First-principles data

crystal  space group  functional  energy of formation [eV per atom]  expt.
Pt2CdZn3  Cmmm  DFT-r2SCAN  -0.46  -
Sr$_2$MnTiO$_6$  #123  r²SCAN+U  -2.99  -
Li2TiSiO5  P4/nmm  DFT-PBE  -2.72  -
Cs4MoO4(O2)  C2  r²SCAN+rVV10  -1.86  -
Cu$_4$TiS$_4$  #121  r²SCAN+rVV10  -0.72  -
Rb$_2$Pt$_3$O$_8$  #51  r²SCAN+rVV10  -0.90  -
C$_2$H$_2$Cl$_2$  #14  rev-vdW-DF2  -0.08  -
AgI  #150  DFT-r2SCAN  -0.25  AgI (phase not stated): formation enthalpy -62.38 kJ/mol, or -0.3233 eV/atom (298 K)